{"compound": "NaCl-type YSe", "system": "neutral yttrium vacancy (VY), Se-rich limit, 32-atom supercell", "method": "PBEsol", "E_f [eV]": -2.75}
{"compound": "La3MgO", "space_group": "Pm-3m, cubic", "system": "neutral lanthanum vacancy (VLa), 40-atom supercell, referenced to the pure elements", "method": "r2SCAN", "remark": "doubtful", "E_f [eV]": 1.69}
{"compound": "La6Sb2AsTe3", "space_group": "P-1, triclinic", "system": "neutral tellurium vacancy (VTe) (site 2 of 2), 36-atom supercell, referenced to the pure elements", "method": "r2SCAN", "E_f [eV]": 4.52}
{"compound": "Ba2PoMnO6", "space_group": "Fm-3m, cubic", "system": "neutral polonium vacancy (VPo), 40-atom supercell, referenced to the pure elements", "method": "PBEsol", "remark": "not the ground state", "E_f [eV]": 4.52}
{"compound": "Cs3Na3As2", "space_group": "R-3m", "system": "neutral Cs vacancy (13-fold site), 32-atom cell, from the pure elements", "method": "r2SCAN+D3(BJ)", "E_f [eV]": 1.70}
{"compound": "InIr2Ti", "space_group": "P4/mmm, tetragonal", "system": "neutral nitrogen in an interstitial position (N_i), 32-atom supercell, referenced to the pure elements", "method": "r2SCAN", "E_f [eV]": -0.01}
{"compound": "ZnLiCl3", "system": "neutral lithium vacancy (VLi) in a sheet, 40-atom supercell, referenced to the pure elements", "method": "HSE06", "remark": "doubtful: it includes the strain energy of another functional's geometry", "E_f [eV]": 5.63}
{"compound": "Nb3N2", "space_group": "R-3c, rhombohedral", "system": "neutral nitrogen vacancy (VN), Nb-rich limit, 40-atom supercell", "method": "OFR2", "remark": "doubtful: it includes the strain energy of another functional's geometry", "E_f [eV]": -0.11}